CdUO4 (No. 166), under biaxial strain of +4.5% in the (0001) plane
functional: PBEsol+D3(BJ)
remark: without LO-TO splitting
highest Γ-point phonon frequency: 674 cm⁻¹

C4H4GaI3N2 (No. 2), under 6 GPa pressure
functional: r²SCAN+D3(BJ)
remark: without LO-TO splitting
highest Γ-point phonon frequency: 3229 cm⁻¹

Ge3SiC (Cm)
functional: SevenNet-l3i5 (machine-learned potential)
remark: without LO-TO splitting
highest Γ-point phonon frequency: 664 cm⁻¹

Sn2CdPbTe4 (No. 74)
functional: PET-OMat-S (machine-learned potential)
remark: without LO-TO splitting
highest Γ-point phonon frequency: 110 cm⁻¹

Ni5Co4Fe3 (No. 123)
functional: EAM (force field)
remark: without LO-TO splitting
highest Γ-point phonon frequency: 311 cm⁻¹

CaSrNaKCl6 (No. 146)
functional: MACE-MPA-0 (machine-learned potential)
remark: without LO-TO splitting
highest Γ-point phonon frequency: 228 cm⁻¹

Sr3Cu2Zn2As4 (P-3m1)
functional: SevenNet-l3i5 (machine-learned potential)
remark: without LO-TO splitting
highest Γ-point phonon frequency: 168 cm⁻¹

Ga2PtLa (No. 63)
functional: PET-MAD-S 1.6 (machine-learned potential)
remark: without LO-TO splitting
highest Γ-point phonon frequency: 200 cm⁻¹